Calculated properties

β-Si3N4(0001) with 6.0 OH and 6.0 NH per nm², reaction O-H* + ZnEt2 → O-ZnEt* + C2H6 (first ligand exchange), 1.50 nm² cell; HSE06-D3(BJ)//r²SCAN+rVV10 (remark: r2SCAN+rVV10 missed its lab check on barriers); E_a (relative to the adsorbed state) 0.79 eV; apparent barrier referenced to separated reactants 0.16 eV; reverse activation energy from the adsorbed products 1.79 eV; E_a,overall incl. desorption (largest energy increase from any state to a later one) 0.79 eV
otherwise clean (110)-oriented GaSb surface, reaction PH2* → PH* + H* (decomposition of an adsorbed fragment; the group's H moves to a surface Sb atom that is three or more bonds from its site, and its P atom bonds to a surface Ga atom that is two bonds from its site) at two bonded surface atoms (Ga-PH2 and Sb-H), lateral cell area of 1.58 nm²; r²SCAN+rVV10 (remark: this method missed its lab check on barriers; the surface rearranged as it relaxed); E_act 1.77 eV; backward reaction barrier 0.15 eV
a-SiO₂ with 4.1 OH/nm², reaction O-H* + O-NbF4* → (O)2NbF3* + HF (later ligand exchange; following O-H* + NbF5 → O-NbF4* + HF; the grafted Nb is bonded to one O and one OH of the surface), lateral cell area of 1.45 nm²; ωB97M-V//r²SCAN+rVV10 (remark: r2SCAN+rVV10 missed its lab check on barriers; a lower path may exist; one patch of a glass that a learned potential made; the saddle may be that of another motion); E_act 1.13 eV; reverse activation energy from the adsorbed products 0.02 eV; E_a,overall incl. desorption (largest energy increase from any state to a later one) 1.39 eV
Si(100)(2×1)-Br, one Br atop each dimer atom, etch step (*Si)2SiBr2 + Br2(g) → (*Si)SiBr3 + *SiBr (Br2 breaking the Si-Si back bond; once the site has reacted with 1 Br2), A = 1.18 nm² per surface cell; HSE06-D3(BJ)//r²SCAN+rVV10 with a ωB97M-V cluster correction (remark: r2SCAN+rVV10 missed its lab check on barriers; a higher saddle may lie on the way; a lower path may exist; includes the strain of a crowded layer; one ligand starts as a bridge to another atom; other bonds change too; the saddle covers only a later part of the step); activation energy E_a, referenced to the adsorbed state 1.36 eV; energy of the TS referenced to the separated reactants 1.03 eV; E_a,overall (largest rise from any state to a later one) 1.36 eV
Ge(111) surface with each topmost Ge atom bonded to one H atom, etch step (*Ge)GeH3 + HCl(g) → *GeH + GeH3Cl(g) (HCl breaking the last Ge-Ge back bond), 1.25 nm² slab model; rev-vdW-DF2//r²SCAN+rVV10 (remark: r2SCAN+rVV10 missed its lab check on barriers); forward barrier from the adsorbed state 1.43 eV; ΔE‡ measured from the separated reactants 1.31 eV; reverse activation energy relative to the adsorbed products 1.54 eV; effective activation energy E_a,eff (largest rise from any state to any subsequent state, desorption included) 1.43 eV
slab of Si₀.₅Ge₀.₅(100) with OH and H bonded to the Si and Ge atoms of each dimer, respectively, on alternating sides of the row, etch step (*GeH)(*Si)2Si(OH) + HF(g) + HF(g) → (*GeH)(*Si)SiF(OH) + *SiH + HF(g) (HF breaking the Si-Si back bond, with a second HF as the proton's relay), reacting Si initially bonded to O (1.66 Å), Si (2.35 Å), Si (2.36 Å) and Ge (2.47 Å), breaking the 2.35 Å bond, cell area 1.22 nm²; RPBE//r²SCAN+rVV10 (remark: r2SCAN+rVV10 missed its lab check on barriers; one random arrangement of the alloy); forward barrier from the adsorbed state 1.59 eV; ΔE‡ measured from the separated reactants 0.90 eV; reverse activation energy relative to the adsorbed products 1.14 eV
hydroxylated α-Al₂O₃(0001) (5.1 terminal OH nm⁻², 5.1 bridging OH nm⁻²), reaction O-H* + ZnEt2 → O-ZnEt* + C2H6 (first ligand exchange), lateral cell size 1.37 nm²; rev-vdW-DF2//r²SCAN+rVV10 (remark: r2SCAN+rVV10 missed its lab check on barriers); forward barrier from the adsorbed state 0.65 eV; E(TS) − E(separated reactants) 0.12 eV; reverse activation energy relative to the adsorbed products 2.03 eV; overall ΔE‡ including the desorption step (greatest rise from any state to any that follows it) 0.65 eV